Task: estimate the r²SCAN+rVV10 result for MoAu3P2 in P21.
Answer: formation enthalpy -0.22 eV per atom

Q: What does DFT (r2SCAN) give for CrGe2 in I4/mcm?
A: The formation enthalpy is 0.11 eV per atom.

Q: What does r²SCAN+rVV10 give for ScCr2As2 in P4/nmm?
A: The formation enthalpy is -0.76 eV per atom.

Task: estimate the r²SCAN+U+rVV10 result for Co2B6O9F3(NO3) in R-3.
Answer: formation enthalpy -2.17 eV per atom

Task: estimate the DFT-PBEsol result for CrNb6O4 in P4/mmm.
Answer: formation enthalpy -1.43 eV per atom

Task: estimate the r²SCAN+U result for Hf2TiO5 in P-1.
Answer: formation enthalpy -3.48 eV per atom

Q: What does r²SCAN+rVV10 give for NiHf2GeTe5 in P63/mmc?
A: The formation enthalpy is -0.38 eV per atom.

Q: What does DFT (r2SCAN) give for NaLuGe in Pnma?
A: The formation enthalpy is -0.48 eV per atom.

Task: estimate the r²SCAN+rVV10 result for ZnFeSe2 in P-1.
Answer: formation enthalpy -0.51 eV per atom

Q: What does DFT (r2SCAN) give for BaSn2O5 in Pbam?
A: The formation enthalpy is -2.18 eV per atom.

Task: estimate the DFT (r2SCAN) result for LiNi4O8 in F-43m.
Answer: formation enthalpy -1.12 eV per atom

Task: estimate the r²SCAN+rVV10 result for Hf3Te5 in P-1.
Answer: formation enthalpy -0.94 eV per atom

Q: What does r²SCAN+U+rVV10 give for CsBaYAl2V8Si14O46 in P1?
A: The formation enthalpy is -2.92 eV per atom.

Q: What does DFT (r2SCAN) give for MnRhBe2 in Fm-3m?
A: The formation enthalpy is -0.49 eV per atom.

Task: estimate the r²SCAN+rVV10 result for NiSc2Se5 in P1.
Answer: formation enthalpy -1.25 eV per atom

Q: What does DFT (r2SCAN) give for Ta3Mo4C3 in I4/mmm (non-spin-polarized)?
A: The formation enthalpy is -0.43 eV per atom.

Task: estimate the DFT (r2SCAN) result for ScFe in Fd-3m.
Answer: formation enthalpy -0.08 eV per atom

Q: What does DFT (r2SCAN) give for FeGaGe2 in Cmcm?
A: The formation enthalpy is 0.01 eV per atom.

Task: estimate the r²SCAN+rVV10 result for Mn2PtTe in I4/mmm.
Answer: formation enthalpy -0.54 eV per atom

Q: What does DFT (r2SCAN) give for Y3CuO5 in P21/m?
A: The formation enthalpy is -3.25 eV per atom.

Q: What does DFT (r2SCAN) give for Cr4MnFe2 in I4/mmm?
A: The formation enthalpy is 0.26 eV per atom.

Q: What does r²SCAN+U+rVV10 give for Co2ClF3 in R-3m?
A: The formation enthalpy is -1.92 eV per atom.

Q: What does r²SCAN+rVV10 give for GaReI6 in P6322?
A: The formation enthalpy is -0.19 eV per atom.

Task: estimate the DFT (r2SCAN) result for Cu2GeO5 in P1.
Answer: formation enthalpy -1.03 eV per atom

Q: What does r²SCAN+rVV10 give for BiRuO5 in P-1?
A: The formation enthalpy is -0.96 eV per atom.

Task: estimate the DFT (r2SCAN) result for Ba2OsC2 in I4/mmm.
Answer: formation enthalpy 0.18 eV per atom

Task: estimate the r²SCAN+rVV10 result for Fe3Co2Rh in P-3m1.
Answer: formation enthalpy -0.19 eV per atom

Q: What does DFT (r2SCAN) give for YAl4N5 in Cmc21?
A: The formation enthalpy is -1.60 eV per atom.

Q: What does DFT (r2SCAN) give for RuCu in Pmma?
A: The formation enthalpy is 0.28 eV per atom.

Q: What does r²SCAN+rVV10 give for 2H-NbSe2 in P63/mmc?
A: The formation enthalpy is -1.01 eV per atom.

Q: What does DFT (r2SCAN) give for lithium scandium oxide in I41/amd?
A: The formation enthalpy is -3.25 eV per atom.

Task: estimate the r²SCAN+rVV10 result for HfRuTe4 in P21/m.
Answer: formation enthalpy -0.56 eV per atom